Calculated properties

Q: What does r2SCAN meta-GGA give for Gd4O5F2 (space group R-3m)?
A: The computed electronic band gap is 4.5 eV.